DFT results

Crystal; Space group; Functional; Isotropic aggregate VS [km s⁻¹]; Elastic Debye temperature θD [K]
BaY₂O₃; C2/m; DFT-r2SCAN; 3.371; 440.5
MgCd4SeTe4; Imm2; DFT-PBEsol; 1.590; 166.5
PbSi₅C₆; Pmm2; DFT-r2SCAN; 5.731; 834.8
HfNb2Mn; Immm; DFT-PBEsol; 2.389; 314.6
SrCaAu2P2; Imm2; PET-OMat-S (machine-learned potential); 2.127; 250.3
Ti₈LiPtCu₂; C2/m; MACE-MPA-0 (machine-learned potential); 2.864; 383.1
GaAl₃As₂BiSb; Cm; DFT-PBEsol; 2.497; 277.9
K2CaSnS4; P2/m; BEEF-vdW; 2.869; 318.7